Calculated properties

| crystal | space group | method | density [g cm⁻³] | ΔE vs. competing phases [meV/atom] | atomization energy per atom [eV atom⁻¹] |
|---|---|---|---|---|---|
| monoclinic W3Mo2O15 | P2_1/m, monoclinic | r2SCAN+rVV10 | 6.65 | 54 | 6.18 |